We ran HSE on As on Si's site next to In on Si's site in diamond cubic Si [Fd-3m] (in its lowest form at each charge) and found that its lowest principal value of the force dipole tensor at defect charge q = 0 (positive when it dilates the crystal) is 7.9 eV, its middle principal value of the elastic dipole tensor Pij at q = 0 (positive = expands the crystal) is 8.5 eV and its largest principal value of the elastic dipole tensor in charge state 0 (positive for lattice expansion) is 8.5 eV.
When N_O in B4 ZnO (lowest-energy configuration for each charge state) is calculated with r²SCAN (remark: not checked against measurements), the lowest principal value of the force dipole tensor at defect charge q = 0 (positive when it dilates the crystal) is -1.8 eV, the middle principal value of the elastic dipole tensor Pij at q = 0 (positive = expands the crystal) is 1.0 eV and the largest principal value of the elastic dipole tensor in charge state 0 (positive for lattice expansion) is 1.3 eV.
We ran r²SCAN on Ru_Al in corundum (Al2O3) (lowest-energy configuration for each charge state) (remark: the supercell may bias an open shell's anisotropy; not checked against measurements) and found that its minimum principal component of the elastic dipole tensor, charge state +1, Fermi level at the valence band maximum (positive for expansion) is 6.1 eV, its elastic dipole P_mid (intermediate eigenvalue, positive for outward expansion of the crystal), charge +1, EF = VBM is 8.4 eV and its maximum eigenvalue of the elastic dipole tensor Pij for q = +1 and EF = E_VBM (positive = expansive) is 15.3 eV.
When the V_O–H_i center in ZrSiO4 [I4_1/amd, #141] (lowest-energy configuration for each charge state) is calculated with DD-r2SCAN (remark: not checked against measurements), the minimum principal component of the elastic dipole tensor, charge state -1, Fermi level at the valence band maximum (positive for expansion) is -8.5 eV, the elastic dipole P_mid (intermediate eigenvalue, positive for outward expansion of the crystal), charge -1, EF = VBM is -0.5 eV and the maximum eigenvalue of the elastic dipole tensor Pij for q = -1 and EF = E_VBM (positive = expansive) is 6.0 eV.
When F_i in wurtzite BeO [P6_3mc, #186] (in the lowest-lying minimum on its diffusion path) is calculated with r²SCAN (remark: a rival form or path lies close; not checked against measurements), the minimum principal component of the elastic dipole tensor, charge state -1, Fermi level at the valence band maximum (positive for expansion) is 16.9 eV, the elastic dipole P_mid (intermediate eigenvalue, positive for outward expansion of the crystal), charge -1, EF = VBM is 19.7 eV and the maximum eigenvalue of the elastic dipole tensor Pij for q = -1 and EF = E_VBM (positive = expansive) is 19.7 eV.
We ran DD-r2SCAN on the Mg_Ga–F_i center in wurtzite GaN [P6_3mc, #186] (lowest-energy configuration for each charge state) (remark: not checked against measurements) and found that its lowest principal value of the force dipole tensor at defect charge q = 0 (positive when it dilates the crystal) is 12.2 eV, its middle principal value of the elastic dipole tensor Pij at q = 0 (positive = expands the crystal) is 13.7 eV and its largest principal value of the elastic dipole tensor in charge state 0 (positive for lattice expansion) is 21.8 eV.
When Ge on Ga's site next to interstitial O in beta-Ga2O3 [C2/m] (in its lowest form at each charge) is calculated with DD-r2SCAN (remark: not checked against measurements), the minimum principal component of the elastic dipole tensor, charge state -1, Fermi level at the valence band maximum (positive for expansion) is 7.5 eV, the elastic dipole P_mid (intermediate eigenvalue, positive for outward expansion of the crystal), charge -1, EF = VBM is 15.5 eV and the maximum eigenvalue of the elastic dipole tensor Pij for q = -1 and EF = E_VBM (positive = expansive) is 16.5 eV.
We ran r²SCAN on Hf_Sn in tetragonal rutile SnO2 (lowest-energy configuration for each charge state) (remark: not checked against measurements) and found that its lowest principal value of the force dipole tensor at defect charge q = 0 (positive when it dilates the crystal) is 1.5 eV, its middle principal value of the elastic dipole tensor Pij at q = 0 (positive = expands the crystal) is 2.5 eV and its largest principal value of the elastic dipole tensor in charge state 0 (positive for lattice expansion) is 2.7 eV.
When Sb_La in hexagonal La2O3 (lowest-energy configuration for each charge state) is calculated with DD-r2SCAN (remark: not checked against measurements), the lowest principal value of the force dipole tensor at defect charge q = 0 (positive when it dilates the crystal) is -2.4 eV, the middle principal value of the elastic dipole tensor Pij at q = 0 (positive = expands the crystal) is -2.4 eV and the largest principal value of the elastic dipole tensor in charge state 0 (positive for lattice expansion) is -0.2 eV.
We ran r²SCAN on Os on Si's site in alpha-quartz SiO2 [P3221] (in its lowest form at each charge) (remark: the supercell may bias an open shell's anisotropy; not checked against measurements) and found that its minimum principal component of the elastic dipole tensor, charge state +1, Fermi level at the valence band maximum (positive for expansion) is -1.5 eV, its elastic dipole P_mid (intermediate eigenvalue, positive for outward expansion of the crystal), charge +1, EF = VBM is 1.3 eV and its maximum eigenvalue of the elastic dipole tensor Pij for q = +1 and EF = E_VBM (positive = expansive) is 5.8 eV.
We ran HSE on W on Hf's site next to a vacancy of Zr in HfZrO4 [Pc] (an ordered alloy, in its lowest form at each charge) (remark: not checked against measurements) and found that its minimum principal component of the elastic dipole tensor, charge state -2, Fermi level at the valence band maximum (positive for expansion) is 5.2 eV, its elastic dipole P_mid (intermediate eigenvalue, positive for outward expansion of the crystal), charge -2, EF = VBM is 9.5 eV and its maximum eigenvalue of the elastic dipole tensor Pij for q = -2 and EF = E_VBM (positive = expansive) is 12.8 eV.
When Sn_Ga in ZnGaInO4 [P2/m, #10] (ordered-cation model, ground-state structure for each q) is calculated with DD-r2SCAN (remark: not checked against measurements), the minimum principal component of the elastic dipole tensor, charge state +1, Fermi level at the valence band maximum (positive for expansion) is 7.5 eV, the elastic dipole P_mid (intermediate eigenvalue, positive for outward expansion of the crystal), charge +1, EF = VBM is 8.8 eV and the maximum eigenvalue of the elastic dipole tensor Pij for q = +1 and EF = E_VBM (positive = expansive) is 13.7 eV.
We ran HSE on S_O in bixbyite In2O3 [Ia-3, #206] (lowest-energy configuration for each charge state) (remark: not checked against measurements) and found that its lowest principal value of the force dipole tensor at defect charge q = 0 (positive when it dilates the crystal) is 11.2 eV, its middle principal value of the elastic dipole tensor Pij at q = 0 (positive = expands the crystal) is 13.3 eV and its largest principal value of the elastic dipole tensor in charge state 0 (positive for lattice expansion) is 19.9 eV.
We ran r²SCAN on Mg_Hf in baddeleyite-type HfO2 (lowest-energy configuration for each charge state) (remark: not checked against measurements) and found that its lowest principal value of the force dipole tensor at defect charge q = 0 (positive when it dilates the crystal) is -5.4 eV, its middle principal value of the elastic dipole tensor Pij at q = 0 (positive = expands the crystal) is -0.9 eV and its largest principal value of the elastic dipole tensor in charge state 0 (positive for lattice expansion) is 5.8 eV.
When the C_Si–H_i center in zincblende SiGe (atomically ordered alloy, global-minimum geometry for each charge state q) is calculated with DD-r2SCAN (remark: not checked against measurements), the lowest principal value of the force dipole tensor at defect charge q = 0 (positive when it dilates the crystal) is -9.1 eV, the middle principal value of the elastic dipole tensor Pij at q = 0 (positive = expands the crystal) is -9.1 eV and the largest principal value of the elastic dipole tensor in charge state 0 (positive for lattice expansion) is 6.2 eV.
We ran GGA-PBEsol on Si_i in monoclinic ZrO2 [P2_1/c, #14] (in the lowest-lying minimum on its diffusion path) (remark: not checked against measurements) and found that its minimum principal component of the elastic dipole tensor, charge state +4, Fermi level at the valence band maximum (positive for expansion) is -1.8 eV, its elastic dipole P_mid (intermediate eigenvalue, positive for outward expansion of the crystal), charge +4, EF = VBM is 7.9 eV and its maximum eigenvalue of the elastic dipole tensor Pij for q = +4 and EF = E_VBM (positive = expansive) is 21.1 eV.
We ran HSE on V_O in cubic Sc2O3 [Ia-3, #206] (lowest-energy configuration for each charge state) (remark: the supercell may bias an open shell's anisotropy; not checked against measurements) and found that its minimum principal component of the elastic dipole tensor, charge state +1, Fermi level at the valence band maximum (positive for expansion) is -0.6 eV, its elastic dipole P_mid (intermediate eigenvalue, positive for outward expansion of the crystal), charge +1, EF = VBM is 0.7 eV and its maximum eigenvalue of the elastic dipole tensor Pij for q = +1 and EF = E_VBM (positive = expansive) is 2.1 eV.
When the Si_Ga–H_i center in 3C-GaP (lowest-energy configuration for each charge state) is calculated with r²SCAN (remark: the pair may not be bound; not checked against measurements), the minimum principal component of the elastic dipole tensor, charge state +2, Fermi level at the valence band maximum (positive for expansion) is 3.7 eV, the elastic dipole P_mid (intermediate eigenvalue, positive for outward expansion of the crystal), charge +2, EF = VBM is 3.9 eV and the maximum eigenvalue of the elastic dipole tensor Pij for q = +2 and EF = E_VBM (positive = expansive) is 9.0 eV.
We ran GGA-PBEsol on Re_Mo in α-MoSi2 [I4/mmm, #139] (remark: not checked against measurements) and found that its lowest principal elastic dipole moment (positive sign: defect expands the lattice) is -4.9 eV, its middle principal value of the elastic dipole tensor Pij (positive = expands the crystal) is -0.7 eV and its P1 (elastic dipole principal values ordered P1 ≥ P2 ≥ P3, positive for dilatation of the crystal) is -0.7 eV.
We ran r²SCAN on Mo_i in 4H-SiC (lowest-energy configuration for each charge state) (remark: not checked against measurements) and found that its minimum principal component of the elastic dipole tensor, charge state +1, Fermi level at the valence band maximum (positive for expansion) is 11.4 eV, its elastic dipole P_mid (intermediate eigenvalue, positive for outward expansion of the crystal), charge +1, EF = VBM is 26.6 eV and its maximum eigenvalue of the elastic dipole tensor Pij for q = +1 and EF = E_VBM (positive = expansive) is 26.6 eV.
When the V_Cu–V_Cu center in Cu2O [Pn-3m, #224] (lowest-energy configuration for each charge state) is calculated with HSEsol (remark: the supercell may bias an open shell's anisotropy; not checked against measurements), the lowest principal value of the force dipole tensor at defect charge q = 0 (positive when it dilates the crystal) is -14.6 eV, the middle principal value of the elastic dipole tensor Pij at q = 0 (positive = expands the crystal) is -12.8 eV and the largest principal value of the elastic dipole tensor in charge state 0 (positive for lattice expansion) is -12.2 eV.
We ran HSE on P_O in MgO [Fm-3m, #225] (lowest-energy configuration for each charge state) (remark: the supercell may bias an open shell's anisotropy; not checked against measurements) and found that its lowest principal value of the force dipole tensor at defect charge q = 0 (positive when it dilates the crystal) is 16.1 eV, its middle principal value of the elastic dipole tensor Pij at q = 0 (positive = expands the crystal) is 24.2 eV and its largest principal value of the elastic dipole tensor in charge state 0 (positive for lattice expansion) is 24.2 eV.
When Ti_Al in wurtzite AlN [P6_3mc, #186] (lowest-energy configuration for each charge state) is calculated with HSE (remark: not checked against measurements), the minimum principal component of the elastic dipole tensor, charge state -1, Fermi level at the valence band maximum (positive for expansion) is -0.5 eV, the elastic dipole P_mid (intermediate eigenvalue, positive for outward expansion of the crystal), charge -1, EF = VBM is 15.9 eV and the maximum eigenvalue of the elastic dipole tensor Pij for q = -1 and EF = E_VBM (positive = expansive) is 15.9 eV.
We ran GGA-PBEsol on Si_Co in hcp Co (remark: the same calculation in RPBE missed its lab check) and found that its lowest principal elastic dipole moment (positive sign: defect expands the lattice) is -1.0 eV, its middle principal value of the elastic dipole tensor Pij (positive = expands the crystal) is -1.0 eV and its P1 (elastic dipole principal values ordered P1 ≥ P2 ≥ P3, positive for dilatation of the crystal) is -0.7 eV.